Calculated properties

When monoclinic (P21/c) HfO2 with Ce on 6.25% of the cation sites (stress-free, one quasi-random Hf30Ce2O64 cell) is calculated with r2SCAN+rVV10, the mean BEC of Ce is 5.45 e, the mean BEC of Hf is 5.17 e and the mean BEC of O is -2.59 e.